{"compound": "loss of one H atom from adsorbed NH3 to the Ru(0001) surface, leaving NH2* and H*, at a NH precoverage of 9.8 per nm²", "system": "1.02 nm² cell", "method": "optB88-vdW//rev-vdW-DF2", "remark": "the same calculation in rev-vdW-DF2 missed its lab check on clean surfaces' barriers; the layer rearranges into a higher form than its reference, and a lower one may exist", "reaction barrier measured from the adsorbed reactant [eV]": 1.35, "reverse barrier referenced to the products adsorbed separately [eV]": 0.89, "transition-state energy relative to the gas-phase reactant [eV]": 0.84, "transition-state destabilisation relative to the clean surface, both energies referenced to the gas (positive = less stable) [eV]": 0.73}